Calculated properties

Task: estimate the GGA-PBEsol result for the band of the antisymmetric C-H stretch of CH2 bonded to C and N (2 modes per cell) at the reacting site after the step O-H* + SiMe3(NEt2) → O-SiMe2(NEt2)* + CH4 on SiO2 (amorphous, surface OH: 4.1 nm⁻²) (slab model with a cell area of 1.5 nm²) (remark: such values missed their lab check in r2SCAN+rVV10; one small patch, and a learned potential made the glass; the product may have lower forms).
Answer: intensity-weighted mean harmonic frequency 2983 cm^-1